DFT results

Within harmonic transition-state theory on r2SCAN+rVV10//rev-vdW-DF2, CH4* → CH3* + H* on Ir(211) at a CH3 precoverage of 8.2 nm⁻² (lateral cell area: 1.09 nm²) (remark: the same calculation in rev-vdW-DF2 missed its lab check on clean surfaces' barriers; the barrier may be too high, as the path starts above the reactants' lowest state) is found to have a log10(kf/s⁻¹) at 200 °C of -2.2, a log10(kf/s⁻¹) at 300 °C of -0.2, a log10(kf/s⁻¹) at 400 °C of 1.2, a log10 of the site-normalized backward rate constant in s⁻¹ at unit coverages, 300 °C of 7.7 and a common logarithm of the reaction probability per surface collision from the gas phase at 300 °C, layer blocking not included of -11.5.

Within rev-vdW-DF2, the reaction CH3OH* → CH3* + OH* on Si-terminated HfSi(210) (axes b < c < a) (remark: this method missed its lab check) is found to have an activation energy from the adsorbed reactant of 1.32 eV and a TS energy vs. gas-phase reactant of 0.16 eV.

Randomly located oxygen interstitial defects (O_i) in cubic Mo3Si in Pm-3n (12.0 for every 100 atomic sites of the perfect crystal) was studied in PBEsol (remark: the interstitials may not be on their most stable site), where its typical O–O nearest-neighbor distance equals 2.92 Å, its typical separation of O from its nearest Si neighbour equals 1.73 Å, its typical separation of O from its nearest Mo neighbour equals 2.05 Å, its typical Si–Si nearest-neighbor distance equals 3.99 Å, its typical separation of Si from its nearest Mo neighbour equals 2.56 Å and its typical Mo–Mo nearest-neighbor distance equals 2.44 Å.

an extra Ar atom in amorphous MoN (mean over cells, at the most stable site) was studied in r²SCAN (remark: a most stable site has a host atom moved to another place, and a lower one may have been missed; a learned potential made the glass), where its nearest-neighbour distance of Ar equals 2.64 Å and its first-shell coordination number of Ar equals 12.7.

One impact of a neutral 25 eV Cl atom on rearranged NH2/NH-functionalized a-Si3N4 surface (at normal incidence, lateral offsets 1.12 Å from N (4.2 Å down from the top) and 0.41 Å from Si (5.2 Å down from the top), surface at 0 K) was studied in r2SCAN molecular dynamics (remark: one trajectory, not a mean; a learned potential made the glass), where its maximum recoil energy Er,max of H slab atoms equals 0.39 eV.

Within LAK on r2SCAN geometries, an O atom (bonded to 3 In and 1 Zn; 2.85 Å from the defect) at interstitial H (charge -1; as a hydroxyl; nearest metals Zn at 2.5 Å, In at 2.6 Å, In at 2.6 Å, Zn at 2.7 Å and In at 2.9 Å) in amorphous In-Zn oxide (In:Zn = 2:1) (remark: such values missed their lab check; a learned potential made the glass; it may ionize in a larger cell; metals trap two of the electrons, and in HSE06 such forms are almost never as stable as charge +1; includes a lasting rearrangement of the glass) is found to have a NQCC C_Q for ¹⁷O of -2.78 MHz.

Within rev-vdW-DF2, solid La(C17H29)2(BH4) (C17H29 has SMILES CC(C)(C)c1cc(C(C)(C)C)[c-](C(C)(C)C)c1) (molecular crystal, space group C2/c, 2 formula units per primitive cell, hypothetical packing copied from the Dy analogue) is found to have a D_calc of 1.253 g cm⁻³ and a cell edge length parallel to the unique axis of 15.968 Å.

Within r²SCAN, an O atom (bonded to 3 In; 3.36 Å from the defect) at an O vacancy holding one H (charge +1; as H on metal; the missing O was bonded to 3 In and 1 Ga; nearest metals Ga at 1.9 Å, In at 2.3 Å, In at 2.6 Å, In at 2.7 Å and Ga at 3.6 Å) in amorphous In-Ga oxide (In:Ga = 1:1) (remark: not checked against measurements; a learned potential made the glass; without the cell's charged background, about 0.2 eV higher per unit of positive charge; with the core hole its sign may differ) is found to have an initial-state chemical shift of the O 1s binding energy from its mean in the defect-free film of -0.61 eV and an initial-state O 1s core-level binding energy shift relative to the same atom in the defect-free structure of 0.16 eV.

Within r2SCAN ΔSCF on r2SCAN+rVV10 geometries, a surface Ta atom (bonded to 5 N, and to O of the adsorbate; 0.5 Å below the adsorbate-free surface's top heavy atom; one of 2 alike) beside the adsorbed product of the step MoO2Cl2 → MoO2Cl* + Cl* on clean c-TaN(100) with a distorted structure (surface coverage 0.65 nm⁻²) (remark: its lab check passed, but had no case like this; the thin slab distorts; the surface is metastable, as it has a lower form; the program warned about the relaxation's electronic state; the slab is probably too thin, so it may be 0.4 eV off; the product may have lower forms) is found to have a Ta 4f7/2 binding energy shift relative to the substrate peak of 0.30 eV, a Ta 4f7/2 initial-state shift vs. the substrate line of 0.08 eV and a ΔBE_final(Ta 4f7/2) vs. substrate peak of 0.22 eV.

H2 adsorbed on the Al/Rh-terminated (110) surface of RhAl precovered with Al at 15.8 nm⁻² (lateral cell area: 1.01 nm²) was studied in rev-vdW-DF2 (remark: this method missed its lab check on clean surfaces), where its ΔE_ads (negative for stable adsorption) equals -0.05 eV.

Within r²SCAN, tetragonal SiO2 in P41212 (α-cristobalite, uniaxial tension along [110], other stresses relaxed) (remark: not checked against measurements; very rough; only a few wavevectors were tested) is found to have a true stress at the onset of the first instability (soft phonon mode) of 4.09 GPa and a relative elongation ΔL/L0 at the first loss of stability of 6.7 %.

A Hf vacancy paired with a Ti-for-Hf substitution (VHf–TiHf) in hafnon (HfSiO4) (charge state -2) was studied in r²SCAN (remark: such values missed their lab check), where its initial-state O 1s core-level shift ΔEB with respect to the perfect crystal for the atom at 1.2 Å from the defect centre equals -0.49 eV, its initial-state O 1s core-level shift ΔEB with respect to the perfect crystal for the atom at 1.9 Å from the defect centre equals 1.47 eV, its initial-state ΔEB(O 1s) w.r.t. perfect crystal (avg. of 2 atoms at r = 2.6 Å from defect center, lower-valued of 2 site types at this r) equals -0.47 eV, its initial-state O 1s core-level shift (CLS, binding-energy scale) from pristine bulk for one atom in the shell 2.6 Å from the defect center, higher in value of the shell's 2 site classes equals -0.22 eV, its initial-state O 1s ΔBE referenced to the defect-free host (1 atom, distance to defect center 2.8 Å, algebraic minimum over 2 nonequivalent sites at that distance) equals -1.96 eV and its initial-state O 1s core-level shift (CLS, binding-energy scale) from pristine bulk for one atom in the shell 2.8 Å from the defect center, higher in value of the shell's 2 site classes equals -1.75 eV.